Calculated properties

Formula & Case & Functional & Remark & Result \\
\hline
an O vacancy in a stack of monoclinic HfO2(010) between TiN(001) electrodes with 7.5 more O per nm² & 1.6 Å from the electrode's outer plane at interface 1, at a site bonded to 1 Hf + 1 Ti, 9.4×10¹³ per cm² & DFT-PBEsol & one site in one model; only metastable here; not checked against measurements & formation energy at the Fermi energy of the electrode, using the O2 molecule as the chemical potential reference 3.34 eV; E_scav of this O onto an interior N site of the electrode, that N pushed towards or into the interface (negative = favourable) 2.49 eV; O scavenging energy, site to pre-existing electrode N vacancy (negative if favorable) -1.45 eV; segregation energy of this site's O to the nearer interface (negative = segregation favored) 0.98 eV \\
La substituting for Hf in a stack of monoclinic HfO2(010) sandwiched between Mo(110) electrodes with 5.6 extra O atoms/nm² & 5.3 Å from the electrode's outer plane at interface 1, in the monoclinic HfO2, at a site bonded to 7 O, 9.4×10¹³ per cm² & LAK & one site in one model; not checked against measurements & defect formation energy at the Fermi energy of the electrode relative to double-hcp lanthanum and hcp hafnium 1.58 eV \\
O interstitial in a TiN(001)-electroded amorphous Al2O3 stack with 5.2 extra O atoms per nm² of area & 3.2 Å inside the electrode from interface 1, 8.6×10¹³ per cm² & DFT-PBEsol & one site in one model; not checked against measurements & formation energy at the Fermi energy of the electrode, using the O2 molecule as the chemical potential reference 1.55 eV \\
N vacancy in an m-HfO2(001) stack contacted on both sides by TaN(001) electrodes & 4.2 Å inside the electrode from interface 1, at a site bonded to 6 Ta, 7.5×10¹³ per cm² & DFT (r2SCAN) & one site in one model; not checked against measurements & formation energy at the Fermi energy of the electrode, using the N2 molecule as the chemical potential reference 1.55 eV \\
interstitial H in a stack of amorphous ZrO2 between TiN(001) electrodes with 5.2 extra O per nm² & 2.0 Å from the electrode's outer plane at interface 1, 8.6×10¹³ per cm² & hybrid DFT (HSE06) & one site in one model; not checked against measurements & formation energy at the Fermi energy of the electrode, using the H2 molecule as the chemical potential reference -0.02 eV \\
oxygen vacancy in a stack of a-HfO2 between two Ti3AlC(001) electrodes & 3.8 Å from the electrode's outer plane at interface 1, in the amorphous HfO2, at a site bonded to 4 Hf, 7.2×10¹³ per cm² & LAK & one site in one model; not checked against measurements & formation energy at the Fermi energy of the electrode, using the O2 molecule as the chemical potential reference 6.45 eV; O scavenging energy with the electrode interior taking up this site's O interstitially (negative = energy gain) 2.38 eV; O scavenging energy, site to pre-existing electrode C vacancy (negative if favorable) 0.99 eV; segregation energy of this site's O to the nearer interface (negative = segregation favored) 1.74 eV \\
substitutional fluorine on the oxygen site in an orthorhombic Hf0.5Zr0.5O2 capacitor with TiN(111) top and bottom electrodes & 1.1 Å from the electrode's outer plane at interface 1, at a site bonded to 3 Ti + 1 Zr, 6.3×10¹³ per cm² & hybrid DFT (HSE06) & one site in one model; includes another atom's leaving its site; run without spin; not checked against measurements & E_form (EF = electrode Fermi level, μ referenced to molecular F2 and O2) 0.73 eV \\
W vacancy in a stack of monoclinic HfO2(010) between W(110) electrodes & in the electrode's outer plane at interface 1, at a site bonded to 2 O + 8 W, 9.4×10¹³ per cm² & DFT-PBEsol & one site in one model; not checked against measurements & formation energy at the electrode's Fermi level (against bcc W) 1.02 eV \\